Calculations on the (Ca(Ga)–Beᵢ) defect complex in hexagonal GaN (charge +1, C1 but nearly Cs symmetry, local vibrational mode: the 2nd highest of 9 found about its light atoms) with HSE06 at r2SCAN's lattice (remark: further local modes may be missing) yield a harmonic wavenumber of 841 cm-1. Calculations on Crᵢ in zinc-blende BN (1e20 neutral defects per cm³ at 300 K, in the relaxation time approximation) with r2SCAN + T-matrix and Boltzmann transport (remark: this method missed its lab check; may not be converged in the phonon mesh; rough, as an atom is too loosely held to be harmonic) yield a phonon frequency (below which 50% of the heat is carried) of 13 THz and a phonon mean free path (below which 50% of the heat is carried) of 33 nm.